Computed values

## AlBaHSn [#156], (11-20) surface plane, 11.4 Å thick film
vdW-DF-cx results
remark: doubtful: it includes the strain energy of another functional's geometry
surface energy γ: 0.90 J m-2

## NbSb$_{4}$V [#8], (010) surface plane, 5.4 Å thick film
vdW-DF2 results
remark: doubtful: it includes the strain energy of another functional's geometry
surface energy γ: 0.82 J m-2

## Al$_{2}$CuY [#12], $\mathrm{V_{Cu}}^{0}$ center (site 1 of 2), 36-atom host supercell, chemical potentials taken from the elemental phases
SOGGA results
remark: doubtful: it includes the strain energy of another functional's geometry
formation enthalpy: 1.90 eV

## BaN3Cl [P21/m], C substituting for N (3-fold site), 1 in 18
PBEsol results
remark: doubtful: it relaxed to a cell whose proportions differ from the given one's by over 8%
computed maximum bandgap in the neighbourhood of the Fermi energy: 3.044 eV
computed highest occupied to lowest unoccupied eigenvalue gap: 0.285 eV

## KNbO$_{4}$Rb$_{2}$ [#121], $\mathrm{Ca_{K}}$ center, 1 out of 4
OFR2 results
remark: doubtful: the moment doesn't fit the electron count, so bands are partly filled on this k-mesh
total spin moment m$_{s}$ of the cell: 0.778 Bohr magnetons
maximum site-projected spin moment: 0.079 Bohr magnetons

## Ba$_{2}$HfS$_{2}$Se$_{2}$ [#139]
TASK results
remark: doubtful
m$_{e}$*: 0.30 m_0

## strontium tin oxide [#167], $\mathrm{Pb_{Sn}}$ center, 1 out of 8
HSE06 results
remark: doubtful: it includes the strain energy of another functional's geometry
ΔE$_{sub}$: 3.03 eV

## Al$_{3}$AsGaN$_{3}$ [#156]
r2SCAN results
mean density of states in a window of roughly ±0.2 eV centred on E$_{F}$: 0.085 states/eV per atom